1. N_i point defect near the interface of a-HfO2 on a-InGaZn4O7, 0.6 Å into the amorphous HfO2 from interface 2, bonded to 3 O at charge +5, bonded to 1 Hf + 1 In + 1 O + 1 Zn at charge -1: TASK (remark: one site in one model; includes a wider rearrangement of the stack; the defect moves or rebonds away from this site; not converged with the cell's size; its depth differs with its charge; the same calculation in HSE06 missed its lab check) (+2/-1) charge transition level above the a-InGaZn4O7 VBM 1.52 eV